Q: What does DD-PBE0 on HSE06 geometries give for a magnesium substitutional on indium complexed with a tin substitutional on indium in bixbyite In2O3 (charge +1, spin 1/2, on the In site with 6 O at a mean 2.18 Å and the In site with 6 O at a mean 2.19 Å, about C1 symmetry, nucleus: In with 6 O at 2.16 to 2.29 Å, 2.29 Å from the atom with the most spin) (remark: the isotropic part lacks core polarization)?
A: The isotropic ¹¹⁵In hyperfine coupling a is -57.1 MHz and the axial ¹¹⁵In hyperfine coupling b (A∥ = a + 2b) is -2.07 MHz.

Task: estimate the PBEsol on HSE06 geometries result for substitutional gold complexed with substitutional indium in Si (charge -1, spin 1/2, about Cs symmetry, nucleus: In with 3 Si at 2.53 to 2.54 Å and 1 Au at 2.74 Å, part of the defect, 3.84 Å from the atom with the most spin) (remark: the isotropic part lacks core polarization).
Answer: isotropic ¹¹⁵In hyperfine coupling a -31.5 MHz and axial ¹¹⁵In hyperfine coupling b (A∥ = a + 2b) 8.72 MHz

Q: What does HSE06 hybrid DFT give for a tungsten substitutional on indium in ZnGaInO4 [P2/m, #10] (Ga and Zn ordered in rows, charge +2, spin 1/2, on the In site with 6 O at a mean 2.19 Å, about Ci symmetry, nucleus: In with 6 O at 2.13 to 2.29 Å, 3.35 Å from the atom with the most spin, mean of 2 alike) (remark: sensitive to the k-mesh; the isotropic part lacks core polarization)?
A: The isotropic ¹¹⁵In hyperfine coupling a is 369 MHz and the axial ¹¹⁵In hyperfine coupling b (A∥ = a + 2b) is 5.41 MHz.